Calculated properties

Compound & Case & Method & Calculated minimum vertical gap between the valence and conduction bands [eV] & measured \\
\hline
hexagonal cadmium(II) sulfide & cell and ions relaxed in r2SCAN+rVV10 & B3LYP & 2.47 & band gap 2.42 eV (hexagonal) \\